Computed values

## parallel bilayer of Sb2Te3 in AbCaB BcAbC stacking, stacking sequence read from the bottom up, capital letters denote anions
HSE06-D3(BJ) on r²SCAN+rVV10 geometries results
remark: not checked against measurements; sensitive to the layer spacing, which this method didn't relax
energy relative to AbCaB CaBcA stacking: 252.90 meV per unit cell

## parallel bilayer of Bi2Te3 in AbCaB BcAbC stacking, stacking sequence read from the bottom up, capital letters denote anions
optB86b-vdW results
remark: not checked against measurements; sensitive to the choice of valence shells
energy relative to AbCaB CaBcA stacking: 167.80 meV per unit cell
vertical distance between the nearest atomic planes of adjacent layers: 3.849 Å